Calculated properties

Task: estimate the harmonic transition-state theory on RPBE//rev-vdW-DF2 result for on Rh(100), the step Rh(cyclo-CCHCHCHCH)(C2H4)2(a) → Rh(C2H4)2(a) + cyclo-CCHCHCHCH(a) (remark: an adsorbate's ring lies on the surface, and has nearly left its metal; the saddle has no imaginary mode on a rigid slab).
Answer: base-10 logarithm of the forward reaction rate constant in s⁻¹ at 200 °C 8.0, base-10 logarithm of the forward reaction rate constant in s⁻¹ at 300 °C 8.8 and base-10 logarithm of the forward reaction rate constant in s⁻¹ at 400 °C 9.4

Task: estimate the harmonic transition-state theory on optB88-vdW//rev-vdW-DF2 result for the loss of one H atom from adsorbed NHNH to the Ir(100) surface, leaving NHN* and H* (remark: the same calculation in rev-vdW-DF2 missed its lab check on barriers).
Answer: base-10 logarithm of the forward reaction rate constant in s⁻¹ at 200 °C 2.5, base-10 logarithm of the forward reaction rate constant in s⁻¹ at 300 °C 4.4, base-10 logarithm of the forward reaction rate constant in s⁻¹ at 400 °C 5.8, log10 of the site-normalized backward rate constant in s⁻¹ at unit coverages, 300 °C 4.0 and log10 of the reactive sticking coefficient at 300 °C 0.0